DFT results

With binary-encounter-Bethe (BEB) theory on Hartree-Fock orbitals with an ωB97M-V threshold, we obtain for gaseous tBuOH (name: tert-butanol) (remark: not checked against measurements) an electron impact energy at maximum σ_ion of 80 eV. With binary-encounter-Bethe (BEB) theory on Hartree-Fock orbitals with an ωB97M-V threshold, we obtain for gaseous tBuNH2 (name: tert-butylamine) (remark: not checked against measurements) an electron impact energy at maximum σ_ion of 77 eV. Calculations on gaseous HO2 (name: hydroperoxyl radical) with binary-encounter-Bethe (BEB) theory on Hartree-Fock orbitals with an ωB97M-V threshold (remark: not checked against measurements) yield an electron impact energy at maximum σ_ion of 106 eV. With binary-encounter-Bethe (BEB) theory on Hartree-Fock orbitals with an ωB97M-V threshold, we obtain for gaseous HNO3 (name: nitric acid) (remark: not checked against measurements) an electron impact energy at maximum σ_ion of 108 eV.